Calculations on PbCd₇BeSi₇As₁₂P₄ [P1] with B3LYP yield a formation energy of -0.19 eV per atom.

Calculations on SnInAgSe₂S₂ [Imma] with G0W0 with spin-orbit coupling yield a calculated band gap of 1.06 eV.

Calculations on MnNiLa₂O₆ [P2₁/c] with r2SCAN+U yield a shear modulus of 82 GPa and a Young's modulus of 211 GPa.

Calculations on CaSi2 [I41/amd] with r2SCAN yield a density of 2.61 g/cm³, an energy above competing phases of 24 meV/atom, a cohesive energy of 4.21 eV/atom and a states at Fermi level of 0.25 per eV per atom. In the lab, CaSi2 (I41/amd) shows a density of 2.58 g/cm³ (α-ThSi2 type, high-pressure high-temperature synthesised form, X-ray diffraction).

Calculations on Ta₆Sr₅O₂₀ [P1̄] with r2SCAN+rVV10 yield a net magnetic moment of 0.00 μB per atom.

With r2SCAN, we obtain for Ga7TcSi8O28 [P2] a formation energy of -2.47 eV per atom.

Calculations on Ti2InN [R-3m] with r2SCAN yield a density of 6.39 g/cm³, a cohesive energy of 5.30 eV/atom and a states at Fermi level of 0.531 per eV per atom. In the lab, Ti2InN (P63/mmc) shows a density of 6.54 g/cm³ (theoretical density from lattice parameters).

Calculations on magnetoplumbite-type Al₁₂SrO₁₉ with HSE06 yield a calculated band gap of 6.55 eV. In experiments on Al12SrO19 (P63/mmc), the band gap is 7.6 eV (magnetoplumbite, approximate).

With HSE06, we obtain for B₂O₃ [P6̄] a calculated least direct gap of 7.71 eV.

Calculations on Zr₂LaN₃ [P3̄m1] with a learned potential yield a height above the crystal of the lowest other structure that a search finds, as a learned potential, and not DFT, relaxes both of 18 meV per atom.

With r2SCAN+rVV10, we obtain for the (1 0 0) face of Bi₂BaO₄ [C2/m] a surface energy of 0.18 J/m².

Calculations on a P-on-S substitution in Zn₃Li₄S₅ [R3m] with r2SCAN, against HSE06's band edges yield a defect's donor level, below the conduction-band bottom of 2.20 eV, a defect's deepest level, from the nearer band edge of 1.18 eV, a defect's acceptor level, above the valence-band top of 1.18 eV and a defect's classical barrier to capture of 0.95 eV.

With r2SCAN, we obtain for the (0 0 1) face of GaScZnO₄ [P2/m] a surface energy of 0.38 J/m².

With r2SCAN, we obtain for the (001) surface of Nb2N3 [Immm] a surface energy of 1.05 J/m².

With r2SCAN, we obtain for Ti₃Ba₄O₁₀ [Fmm2] a net magnetic moment of 0.00 μB per atom.

With G₀W₀@r2SCAN, we obtain for KNa3Ba2O4 [P21/m] a calculated band gap by G0W0 of 4.70 eV.

Calculations on interstitial H in Zr9Ta3Pd32Al14 [R3m] with r2SCAN yield a binding energy of one added H atom of 0.67 eV, a volume that one added H atom takes up of -0.2 Å³ and a change of the cell's net moment with one H atom added of 0.00 μB.

With r2SCAN+rVV10, we obtain for CuNiSr [Imma] a net magnetic moment of 0.00 μB per atom.

With PBEsol, we obtain for Bi2Zr5O13 [P21/c] a formation energy of -2.92 eV per atom.

Calculations on Ga₃Ni₃Ge₄ [Im3̄m] with r2SCAN yield a density of 7.54 g/cm³, an energy above competing phases of 130 meV/atom, a cohesive energy of 3.92 eV/atom and a states at Fermi level of 0.29 per eV per atom.

Calculations on the (202̄1) face of Nb₂GeC MAX phase [P6₃/mmc] with r2SCAN yield a surface energy of 2.06 J/m².

Calculations on InB₃P₄ [I4̄2m] with r2SCAN yield a density of 3.86 g/cm³, an energy above competing phases of 324 meV/atom and a cohesive energy of 4.45 eV/atom.

With r2SCAN, we obtain for the (110) surface of ZrPd2 [I4/mmm] a surface energy of 1.51 J/m².

Calculations on ScOI [Pmmn] with rev-vdW-DF2 yield a density of 4.52 g/cm³ and an energy above competing phases of 21 meV/atom.